DFT results

theta-phase CuAl2, (101)[010] symmetric tilt GB, Ru on Cu site, area per solute atom of 0.92 nm²
functional: RPBE
remark: not checked against measurements; a lower structure of the clean boundary exists
segregation energy from a substitutional site in bulk CuAl2 (negative if bound) (most stable site): -0.25 eV

gas-phase dissociation Ti(NMe2)⁻ → Ti⁻ + NMe2
functional: ωB97M-V//ωB97X-D3(BJ)
remark: not checked against measurements
dissociation energy at 0 K: 3.40 eV

amorphous indium zinc oxide with an atomic In:Zn ratio of 1:3, O atom (bonded to 4 Zn at 1.94 to 2.08 Å), quenched structure 3, no defects
functional: LAK on r2SCAN geometries
remark: such values missed their lab check; a learned potential made the glass
quadrupole coupling C_Q of ¹⁷O: 3.16 MHz

supported W_6 cluster on bare m-HfO2(-111), before reaction with the surface
functional: rev-vdW-DF2
remark: the same calculation in r2SCAN+rVV10 missed its lab check; the program warned about an electronic state
energy of the heaped or upright form less the flat-lying form: -1.38 eV

a free-standing (001) film of 6 cation layers cut from polar orthorhombic (Pca21) ZrO2, polar axis c, with 3 H2O taken up on each face and 1 × (H⁺ taken off on the positive face and H⁺ added on the negative face) per 27 Å² cell
functional: r2SCAN+rVV10
remark: not checked against measurements; some molecules are loosely bound and turn easily; sensitive to the arrangement of H; the k-mesh can miss a band edge
electron affinity (from the bulk band edge, polarization's positive face): 1.96 eV
electron affinity (from the bulk band edge, polarization's negative face): 1.06 eV

gas-phase oxidative addition Rh(C2H4)(acac) + H2O → RhH(C2H4)(acac)(OH), acac: acetylacetonate
functional: ωB97X-D3(BJ)
Hirshfeld charge on the Rh in the first reactant: 0.33 e
O-H distance (reacting bond in the second reactant): 0.96 Å
O-H Mayer bond order (reacting bond in the second reactant): 1.00
Hirshfeld charge on the O in the second reactant: -0.33 e

gas-phase reaction Te(OtBu)2 + H2O → Te(OH)(OtBu) + tBuOH
functional: r2SCAN-D4//PBE0-D3(BJ)
remark: not checked against measurements
reaction enthalpy at 298 K: 10.0 kJ/mol

amorphous-phase ZrSiO4, reaction Zr-O + H2O → Zr-OH + H-O of one molecule with one Zr-O bond, for one 2.07 Å Zr–O bond chosen for its low-energy transition state, attacked Zr coordinated by 5 O, leaving O by 3 Zr, Zr–O–Zr angles 99° and 155° to that bond
functional: rev-vdW-DF2 on r2SCAN+rVV10 geometries
remark: barely checked against measurements; a learned potential made the glass; other bonds change too; probably about 0.2 eV too low, to judge by coupled cluster on molecules; the search is unsure in glasses with a metal; the attacked bond doesn't fully break
transition-state energy (relative to the free gas and the empty glass): -0.74 eV
activation barrier (from the molecule's lowest state beside the bond): 0.41 eV

cubic Dy2O3, Ca_Dy center, at the 8a Wyckoff position with 6 O nearest neighbours, average distance 2.28 Å
functional: HSE06
remark: a lower state may be missing; a charge may not be stable; the carriers may be the host's own; the host's gap may be too narrow; not checked against measurements; 4f levels left out
transition level above valence band (+1/0): 0.50 eV
transition level below conduction band (+1/0): 4.98 eV

3C-SiC (F-43m) with Te on 1.56% of the Si sites (7.6×10²⁰ cm⁻³), periodic array of neutral dopants, at the undoped r2SCAN lattice
functional: r²SCAN
remark: the same calculation in HSE06 missed its lab check
change from spin-orbit coupling in the optical effective mass (undoped host with as many electrons in rigid bands): 0.0 %

bixbyite In2O3, vacancy on O's site, electrically neutral, 1x10^20 defects/cc
functional: r2SCAN + T-matrix and Boltzmann transport
remark: this method missed its lab check; a lower structure may have been missed; this charge state may not be the stable one
lattice thermal conductivity at 300 K (free paths limited by boundaries to 20 nm): 3.25 W/(m K)
lattice thermal conductivity at 300 K (free paths limited by boundaries to 100 nm): 4.80 W/(m K)
lattice thermal conductivity at 300 K (free paths limited by boundaries to 1000 nm): 7.55 W/(m K)

Si(100)-(2×1), with one OH and one H on each dimer, and every OH on the same side of the row, C atom (in C6H10; bonded to 3 H and C; one of 2 alike) of reacted 3-hexyne (inserted into a surface Si-Si bond), coverage 0.85 per nm²
functional: PBEsol ΔSCF on r2SCAN+rVV10 geometries
remark: other products may be lower
core-level C 1s binding energy (from the vacuum level of the adsorbate-free surface, calibrated to one measured line): 289.39 eV